Computed values

Fm-3m Ir(110) on R-3m B6P(01-12) by r²SCAN+rVV10 => minimum interfacial distance 2.00 angstrom, interface dipole (ID) 0.269 eV
hexagonal MoSe2(0001)/chalcopyrite CuBS2(101), coincidence cell 3 by r²SCAN+rVV10 with HSE06 band edges => barrier height for holes going from the film to the substrate -0.125 eV, barrier height for electrons going from the substrate to the film -1.46 eV
rhombohedral KYS2(10-11)/cubic C(100) interface by r²SCAN+rVV10 => minimum interfacial distance 1.71 angstrom
scheelite CaWO4(001)/rhombohedral KPrO2(10-14) by r²SCAN+rVV10 with HSE06 band edges (remark: 4f levels left out) => barrier height for holes going from the film to the substrate -2.17 eV, barrier height for electrons going from the substrate to the film -1.62 eV
Pnma TiSi(001) on F-43m ZnS(110) by r²SCAN+rVV10 (remark: this method failed a lab check: work of separation) => interfacial work of separation 1.02 J m⁻²
cubic Ar(110)/cubic BeS(110) by r²SCAN+rVV10 with HSE06 band edges => barrier height for holes going from the film to the substrate -3.87 eV, barrier height for electrons going from the substrate to the film 2.47 eV
Pd(001) coating on rock salt-type KBr(110) by r²SCAN+rVV10 => interfacial separation 2.36 angstrom
rhombohedral Ga2O3(0001)/monoclinic Ga4GeO8(20-1) by r²SCAN+rVV10 with HSE06 band edges => barrier height for holes going from the film to the substrate 2.74 eV, barrier height for electrons going from the substrate to the film 3.13 eV